With PBEsol ΔSCF on r²SCAN+rVV10 geometries, we obtain for a surface Hf atom (bonded to 5 O, and to 2 F of the adsorbate; 1.2 Å below the adsorbate-free surface's top heavy atom) beside reacted WF6 (split into F5OW (with O from the slab, on Hf) and F (on Hf)) on pristine (001) facet of m-HfO2 (coverage 0.95 per nm²) (remark: its lab check passed, but had no case like this; the surface is metastable, as it has a lower form; other products may be lower; less sure for a transition metal in a compound) a Hf 4f7/2 core-level shift with respect to the substrate line of 0.48 eV.